DFT-HSE06 predicts that Mg on Al's site next to Zr on Al's site in α-Al2O3 in R-3c (charge -1, spin 1/2, about C1 symmetry, nucleus: O with 2 Al at 1.78 to 1.89 Å, 1 Mg at 1.98 Å and 1 Zr at 2.15 Å, 2.15 Å from the atom with the most spin) has a principal component of A(¹⁷O) with the smallest absolute value of -1.82 MHz, an oxygen-17 hyperfine interaction tensor eigenvalue with the middle absolute value of -1.86 MHz, a ¹⁷O principal hyperfine coupling constant (largest in magnitude) of -12.2 MHz and an A_iso^core(¹⁷O) of 1.43 MHz. DFT-r2SCAN predicts that Si on Y's site next to interstitial H in cubic Y2O3 in Ia-3 (charge 0, C3 symmetry, local vibrational mode: the highest of 4, mainly a stretch of Si-H) (remark: the structure may be metastable in r2SCAN) has a Δω_harm (H→D at the defect) of -657.2 cm-1, a H/D wavenumber ratio in the harmonic approximation on deuteration of the defect of 1.390 and a ²⁸Si→³⁰Si isotope shift of the harmonic frequency for the defect's Si atom of -2.5 cm-1. r²SCAN+rVV10 gives the ligand transfer O* + TaF5 → O-TaF4* + F*, which hands F to a top Si atom (originally bonded to 4 O) on amorphous SiO2 with 1.4 free OH groups per square nanometre (surface unit cell of 1.45 nm²) (remark: not checked against measurements; a higher saddle may lie on the way; a lower path may exist; one patch of a glass that a learned potential made; other bonds change too; the barrier may be largely the molecule's release from another site; the site is in a strained three-membered ring; the surface is metastable, as it has a lower form) a reverse barrier of 2.00 eV. optB88-vdW//rev-vdW-DF2 gives BH3 adsorbed on Rh(111) precovered with 1.3 hfac per nm² (1.57 nm² cell, hfac: hexafluoroacetylacetonate) (remark: the same calculation in rev-vdW-DF2 missed its lab check on clean surfaces; the clean surface's cell may differ in width) a change in adsorbate binding energy from the clean surface (positive = weakened, negative = strengthened) of -0.06 eV. DFT-r2SCAN gives a vacant O site near the interface of SiO2 on both polar faces of GaN (3.0 Å into the amorphous SiO2 from interface 1, the Ga face, (0001), of GaN against SiO2, total charge 0, reaction: among the atoms of Si-Si + a free H atom, a step that breaks Ga-O and forms Si-H) (remark: one path at one site in one model; a more direct path may be much lower; a doubtful saddle; no saddle lies above both ends; not checked against measurements) a reverse barrier of 0.63 eV. HSE06 + one-dimensional multiphonon theory predicts that the point defect Cr_Al in zinc blende aluminum arsenide in F-43m, #216 (spin-polarized, total moment 3 μB at charge state 0 and 4 μB at charge state -1) (remark: from an extrapolated curve; other routes probably dominate; such values missed their lab check badly, and real capture can be far faster) has a direct multiphonon-emission cross section for valence-band hole capture at 300 K, q = -1 of 2e-23 cm², a direct multiphonon-emission cross section for valence-band hole capture at 450 K, q = -1 of 1.5e-21 cm², a nonradiative hole capture coefficient at 300 K, direct multiphonon emission, for a centre initially in charge state -1 of 2.4e-16 cm³/s and a thermal activation energy of σp near 300 K, hole capture by the defect in charge state -1 of 0.27 eV. r²SCAN ΔSCF on r²SCAN+rVV10 geometries predicts that an As atom (bonded to 3 H, and to Hf of the surface) of intact adsorbed AsH3 on amorphous HfO2 with 6.7 F per nm² (coverage 0.84 per nm²) (remark: not checked against measurements; one small patch, and a learned potential made the glass; the surface is metastable, as it has a lower form; a bond of the surface opens) has a ΔBE(As 3d5/2) vs. gas-phase AsH3 (reference As bonded to 3 H) of 0.10 eV, an initial-state term of ΔEB(As 3d5/2) relative to As attached to 3 H in AsH3 gas of 1.42 eV and an As 3d5/2 BE shift due to final-state effects, referenced to As with 3 bonded H neighbors in AsH3 vapor of -1.32 eV. TASK gives a normally bonded Si-Si pair near the interface between SiO2 and the (001) face of Si0.75Ge0.25 constrained to the Si in-plane lattice parameter (distance into Si0.75Ge0.25 from interface 1: 1.5 Å, first coordination shell of 1 O and 3 Si) (remark: one site in one model; shallow levels aren't counted) a lowest-energy charge state over the entire Si0.75Ge0.25 bandgap of 0.00 e. G0W0@ωB97X-D3(BJ)//ωB97X-D3(BJ) predicts that gaseous BiI (name: bismuth monoiodide) (remark: not checked against measurements) has an ionization energy of occupied level 1, counted from the highest, degenerate levels grouped of 8.1 eV, an ionization energy of occupied level 2, counted from the highest, degenerate levels grouped of 9.8 eV, an ionization energy of occupied level 3, counted from the highest, degenerate levels grouped of 10.3 eV, an ionization energy of occupied level 4, counted from the highest, degenerate levels grouped of 10.6 eV, an ionization energy of occupied level 5, counted from the highest, degenerate levels grouped of 10.9 eV and an ionization energy of occupied level 6, counted from the highest, degenerate levels grouped of 16.9 eV. ωB97M-V//ωB97X-D3(BJ) gives the product complex of the gas-phase ligand exchange Ru(acac)2(CO)2 + SiH2I2 → Ru(acac)I(CO)2 + SiH2IOC(CH3)(CHC(CH3)(O)) (singlet; acac: acetylacetonate) (remark: not checked against measurements) a ΔH(298 K) relative to separated reactants of -97.5 kJ mol⁻¹. TASK on r²SCAN+rVV10 geometries predicts that 2H-MoSe2 (P63/mmc) with a substitutional Os_Mo density of 6.7×10²⁰ cm⁻³ (4.17% of the Mo sublattice) (bulk layered host, neutral dopants in periodic supercell geometry, lattice held at undoped r2SCAN+rVV10 values, site sym. mm2, w/o SOC) (remark: not checked against measurements; another form is close in energy, and other methods may prefer it; one dopant per cell can't show mixed charge states) has a number of free charge carriers in the host bands per impurity atom of 0.00. HSE06+D3(BJ) gives a near-interfacial O_i defect in the a-HfO2/single-layer MoS2 heterostructure (0.1 Å into the monolayer MoS2 from interface 1, bonded to 1 S at charge 0, bonded to 1 H + 1 Hf at charge -2) (remark: one site in one model; a metastable level; the defect moves or rebonds away from this site; this method missed its lab check) a Fermi level at the -1/-2 charge-state crossover, relative to the monolayer MoS2 VBM of 1.20 eV, a (-1/-2) charge transition level relative to the monolayer MoS2 CBM, measured downward of 0.92 eV, a (-1/-2) charge transition level above the a-HfO2 VBM of 2.01 eV and a conduction band minimum of amorphous HfO2 minus the (-1/-2) charge transition level of 3.54 eV.